[LAK on r2SCAN geometries] low-density amorphous InGaZnO₄ (4.75 g/cm³), Ga atom (bonded to 4 O at 1.82 to 1.88 Å), defect-free, quenched sample 5 (remark: such values missed their lab check; a learned potential made the glass): quadrupole coupling C_Q of ⁷¹Ga = 14.9 MHz
[LAK on r2SCAN geometries] amorphous In-Ga-Zn oxide (In:Ga:Zn = 1:3:2), Ga atom (bonded to 4 O; 3.56 Å from the defect) (the lower in coupling of 2 such) at an O vacancy holding one H (charge -1; as H on metal; the missing O was bonded to 3 Ga; nearest metals Ga at 1.6 Å, Ga at 1.8 Å, Ga at 2.1 Å, Ga at 3.4 Å and Ga at 3.6 Å) (remark: such values missed their lab check; a learned potential made the glass; metals trap two of the electrons, and in HSE06 such forms are almost never as stable as charge +1): quadrupole coupling C_Q of ⁷¹Ga = 14.9 MHz